Simulation summary

| Formula | Space group | System | Method | Direction-averaged hole mass mh (harmonic mean) [m_e] | Strain energy [meV atom⁻¹] | Average in-plane stress (σxx + σyy)/2 (tensile > 0) [GPa] |
|---|---|---|---|---|---|---|
| ordered Mg₀.₆Cd₀.₂Hg₀.₂S₀.₂Se₀.₈ | Pm | +1.2% biaxial strain in the (001) plane | GGA-PBEsol | 0.250 | 1.919 | 1.014 |